Simulation summary

At the RPBE level, nitrogen impurity at the CSL Σ7 (21-30)[0001] symmetric tilt boundary in close-packed hexagonal ruthenium (one solute per 0.61 nm² of boundary area) (remark: only its sign in r2SCAN was checked against measurements; a lower, rearranged form isn't counted; the host has moments that may be an artifact) shows a solute-induced change in the work of separation per solute atom in the Rice-Wang model, solute staying where cleavage leaves it (negative = embrittling) of -0.80 eV.
At the RPBE level, O-doped Σ5 (001) twist grain boundary in fcc Ir (one solute per 0.74 nm² of boundary area) (remark: only its sign in r2SCAN was checked against measurements) shows a solute-induced change in the work of separation per solute atom in the Rice-Wang model, solute staying where cleavage leaves it (negative = embrittling) of -2.03 eV.
At the PBEsol level, ruthenium at the coincidence-lattice interface of rhodium (111) with the oxygen-terminated (0001) face of α-quartz SiO2 (0.81 nm² of interface per solute atom, surface cell ratio 13:4, relative rotation 13.9°, residual SiO2 strain -1.5% / -1.5%) (remark: the same calculation in r2SCAN missed its lab check; an idealized interface, with no sites tried inside the SiO2; the fracture surfaces are metastable; the bare oxygen-rich face may have a lower form) shows a Rice-Wang change in work of separation per solute atom, solute on the Rh fracture surface (negative if embrittling) of 0.17 eV.
At the RPBE level, interstitial Cu at the (10-12) twin boundary in WC-type TaN (one solute atom per 0.69 nm²) (remark: not checked against measurements) shows an effect of solute on work of separation, per solute atom, Rice-Wang (positive = cohesion-enhancing, negative = embrittling), ground-state solute site on either fracture surface of -2.75 eV.
According to PBEsol, F interstitial at the Σ5 (310)[001] symmetric tilt grain boundary in CsCl-type RuAl (one solute per 0.84 nm² of boundary area) (remark: not checked against measurements) has a solute-induced change in the work of separation per solute atom in the Rice-Wang model, solute staying where cleavage leaves it (negative = embrittling) of -2.77 eV.
At the RPBE level, Ti at the Σ11 (113)[1-10] symmetric tilt grain boundary in fcc Al (one solute atom per 0.93 nm²) (remark: only its sign in r2SCAN was checked against measurements; may depend on the cell's size) shows an effect of solute on work of separation, per solute atom, Rice-Wang (positive = cohesion-enhancing, negative = embrittling), ground-state solute site on either fracture surface of 0.05 eV.
At the RPBE level, S substituting for Mo at the coincidence interface of tetragonal MoSi2(110) with Ta-terminated WC-type TaN(0001) (one solute atom per 0.71 nm², matched at 4:9 surface cells, rotated by 0.1°, TaN strained by 2.8% and 2.5%) (remark: the same calculation in r2SCAN missed its lab check; an idealized interface, with no sites tried inside the TaN; the conductor would break within itself first) shows a change in Griffith work of interfacial separation per solute atom (Rice-Wang, negative if embrittling), solute on the MoSi2 fracture surface of -2.96 eV.
According to r2SCAN, boron at the [1-10] tilt Σ3 (112) symmetric coincidence-site-lattice grain boundary in BCC Mo (one solute per 0.73 nm² of boundary area) (remark: only its sign was checked against measurements) has a solute-induced change in the work of separation per solute atom in the Rice-Wang model, solute staying where cleavage leaves it (negative = embrittling) of -0.49 eV and a Δ(2γ_int), solute left at its as-cleaved site of -0.11 J/m^2.
At the PBEsol level, Al segregated at the Σ5 (310)[001] symmetric tilt grain boundary in fcc Rh (one solute per 0.91 nm² of boundary area) (remark: only its sign in r2SCAN was checked against measurements) shows an effect of solute on work of separation, per solute atom, Rice-Wang (positive = cohesion-enhancing, negative = embrittling), ground-state solute site on either fracture surface of -0.33 eV.
According to PBEsol, W at the Ru(0001)/TiN(111) coincidence interface with Ti-terminated TiN (1.01 nm² of interface per solute atom, surface cell ratio 16:13, relative rotation 13.9°, residual TiN strain 0.3% / 0.3%) (remark: the same calculation in r2SCAN missed its lab check; an idealized interface, with no sites tried inside the TiN; the conductor would break within itself first) has a change in Griffith work of interfacial separation per solute atom (Rice-Wang, negative if embrittling), solute on the TiN fracture surface of 3.31 eV.
According to r2SCAN, S substituting for Al at the Σ3 (112)[1-10] symmetric tilt grain boundary in RhAl with the CsCl structure (one solute per 0.87 nm² of boundary area) (remark: not checked against measurements) has an effect of solute on work of separation, per solute atom, Rice-Wang (positive = cohesion-enhancing, negative = embrittling), ground-state solute site on either fracture surface of -2.55 eV, a ΔW_sep (solute at its lowest-energy fracture-surface site) of -0.47 J/m^2 and a free-surface segregation energy ΔE_seg^FS in RhAl, relative to the solute on a substitutional bulk site, for the most stable site on either fracture surface (negative = segregation favored) of -3.92 eV.
At the PBEsol level, interstitial C at the coincidence interface of C54 TiSi2(001) with bcc Ta(110) (solute areal density 1/(1.18 nm²), lattice-matched with 6:15 surface cells at a relative rotation of 10.7°, Ta lattice strained 1.6% and 0.2%, lattice parameters ordered a < b < c) (remark: the same calculation in r2SCAN missed its lab check; an idealized interface, with no sites tried inside the Ta; the conductor would break within itself first) shows a change in Griffith work of interfacial separation per solute atom (Rice-Wang, negative if embrittling), solute on the TiSi2 fracture surface of 0.97 eV.
At the PBEsol level, boron at the coincidence-lattice interface of rhodium (111) with the titanium-terminated (111) face of TiN (1.00 nm² of interface per solute atom, surface cell ratio 16:13, relative rotation 13.9°, residual TiN strain -0.4% / -0.4%) (remark: the same calculation in r2SCAN missed its lab check; an idealized interface, with no sites tried inside the TiN; the conductor would break within itself first) shows a change in Griffith work of interfacial separation per solute atom (Rice-Wang, negative if embrittling), solute on the TiN fracture surface of 1.22 eV.
At the r2SCAN level, interstitial B at the NiAl(110)/Ru(0001) coincidence interface (A = 0.93 nm² per solute, coincidence lattice of 8:15 surface meshes, azimuthal rotation 30°, Ru strained by -0.2% and -2.2%) (remark: this method missed its lab check; an idealized interface, with no sites tried inside the Ru; the conductor would break within itself first) shows a Rice-Wang change in work of separation per solute atom, solute on the Ru fracture surface (negative if embrittling) of 0.18 eV and a solute-induced change in work of separation, with the solute on the Ru side after fracture of 0.03 J/m^2.
According to r2SCAN, F_i at the t-WSi2(110)/3C-SiC(111) CSL interface (Si-terminated SiC) (0.71 nm² of interface per solute atom, surface cell ratio 4:9, relative rotation 0.2°, residual SiC strain -1.7% / -2.5%) (remark: this method missed its lab check; an idealized interface, with no sites tried inside the SiC; includes a transfer of charge that parted faces wouldn't have) has a change in Griffith work of interfacial separation per solute atom (Rice-Wang, negative if embrittling), solute on the SiC fracture surface of -3.66 eV and a change in interfacial work of separation ΔW_sep per area, solute on the SiC side after fracture of -0.83 J/m^2.
At the r2SCAN level, substitutional Cl on the Si site at the Σ3 (112)[1-10] symmetric tilt grain boundary in CoSi2 (fluorite structure) (one solute per 1.04 nm² of boundary area) (remark: not checked against measurements; the fracture surfaces are metastable) shows a solute-induced change in the work of separation per solute atom in the Rice-Wang model, solute staying where cleavage leaves it (negative = embrittling) of -2.56 eV, a Δ(2γ_int), solute left at its as-cleaved site of -0.40 J/m^2 and an E_seg^FS (substitutional in bulk CoSi2 → as-cleaved surface site, negative = bound) of -3.74 eV.
According to PBEsol, the Cu-for-Sc substitution at the Σ11 (113) symmetric [1-10] tilt GB in Al3Sc (L1_2) (one solute per 1.11 nm² of boundary area) (remark: not checked against measurements) has an effect of solute on work of separation, per solute atom, Rice-Wang (positive = cohesion-enhancing, negative = embrittling), ground-state solute site on either fracture surface of -0.26 eV.
According to PBEsol, Cl substituting for Al at the metastable form of the coincidence interface of Al3Sc(111) with N-terminated wurtzite AlN(000-1) (1.16 nm² of interface per solute atom, surface cell ratio 4:13, relative rotation 13.9°, residual AlN strain 3.2% / 3.2%) (remark: the same calculation in r2SCAN missed its lab check; an idealized interface, with no sites tried inside the AlN; the clean interface may be only metastable; the fracture surfaces are metastable; the conductor would break within itself first; includes a transfer of charge that parted faces wouldn't have) has a change in Griffith work of interfacial separation per solute atom (Rice-Wang, negative if embrittling), solute on the AlN fracture surface of 0.08 eV.
According to r2SCAN, Cd at the (11-21)[1-100] symmetric tilt grain boundary in hcp Ti (one solute atom per 0.74 nm²) (remark: only its sign was checked against measurements; the host has moments that may be an artifact) has an effect of solute on work of separation, per solute atom, Rice-Wang (positive = cohesion-enhancing, negative = embrittling), ground-state solute site on either fracture surface of -1.14 eV and a ΔW_sep (solute at its lowest-energy fracture-surface site) of -0.25 J/m^2.
According to r2SCAN, substitutional Ti on the Al sublattice at the (211) twin boundary in θ-CuAl2 (one solute per 0.74 nm² of boundary area) (remark: not checked against measurements) has a solute-induced change in the work of separation per solute atom in the Rice-Wang model, solute staying where cleavage leaves it (negative = embrittling) of 1.24 eV, a Δ(2γ_int), solute left at its as-cleaved site of 0.27 J/m^2 and an E_seg^FS (substitutional in bulk CuAl2 → as-cleaved surface site, negative = bound) of 0.67 eV.
According to r2SCAN, interstitial N at the coincidence interface of Al3Sc(111) with Ta-terminated WC-type TaN(0001) (one solute atom per 0.87 nm², matched at 1:4 surface cells, rotated by 0°, TaN strained by -1.6% and -1.6%) (remark: this method missed its lab check; an idealized interface, with no sites tried inside the TaN; the host has moments that may be an artifact; the conductor would break within itself first) has a change in Griffith work of interfacial separation per solute atom (Rice-Wang, negative if embrittling), solute on the Al3Sc fracture surface of -0.32 eV and a change in interfacial work of separation ΔW_sep per area, solute on the Al3Sc side after fracture of -0.06 J/m^2.
According to r2SCAN, boron at the [1-10] tilt Σ3 (112) symmetric coincidence-site-lattice grain boundary in BCC W (one solute per 0.74 nm² of boundary area) (remark: only its sign was checked against measurements) has an effect of solute on work of separation, per solute atom, Rice-Wang (positive = cohesion-enhancing, negative = embrittling), ground-state solute site on either fracture surface of -1.09 eV and a ΔW_sep (solute at its lowest-energy fracture-surface site) of -0.24 J/m^2.
At the PBEsol level, P at the Mo(110)/TiN(111) coincidence interface with N-terminated TiN (0.98 nm² of interface per solute atom, surface cell ratio 14:13, relative rotation 0.8°, residual TiN strain 0.2% / -2.7%) (remark: the same calculation in r2SCAN missed its lab check; an idealized interface, with no sites tried inside the TiN; the fracture surfaces are metastable) shows a Rice-Wang change in work of separation per solute atom, solute on the Mo fracture surface (negative if embrittling) of -1.61 eV.
According to r2SCAN, Ru substituting for Co at the coincidence interface of Si-terminated CoSi2(111) with β-Si3N4(0001) (0.49 nm² of interface per solute atom, surface cell ratio 4:1, relative rotation 0°, residual Si3N4 strain -1.2% / -1.2%) (remark: this method missed its lab check; an idealized interface, with no sites tried inside the Si3N4; the fracture surfaces are metastable) has a change in Griffith work of interfacial separation per solute atom (Rice-Wang, negative if embrittling), solute on the CoSi2 fracture surface of 0.59 eV and a change in interfacial work of separation ΔW_sep per area, solute on the CoSi2 side after fracture of 0.19 J/m^2.